Computed values

compound; space group; system; functional; E_strain [meV per atom]; mean in-plane stress (negative in compression) [GPa]
Ba2TiSnO6; P4/mmm, no. 123; -1.5% biaxial strain in the (110) plane; GGA-PBEsol; 6.734; -5.285